{"formula": "normal spinel MgAl2O4", "case": "nickel interstitial defect", "xc": "r²SCAN with HSE06 band edges", "remark": "a lower state may be missing; the carriers may be the host's own; a charge may not be stable; a further charge may be stable", "q_max (stable charge states) [e]": 4}